First-principles data

titanium niobium phosphate (R3c) / DFT-r2SCAN / effective hole mass parallel to the ab plane: 5.2 m_e / hole effective mass along the c axis: 5.2 m_e
MnVCl6 (P1) / r²SCAN+U+rVV10 / effective mass of holes in a direction inclined at 6° to [1−1−1]: 3.3 m_e / effective mass of holes in a direction inclined at 16° to [101]: 12 m_e / effective mass of holes in a direction inclined at 12° to [11−1]: 16 m_e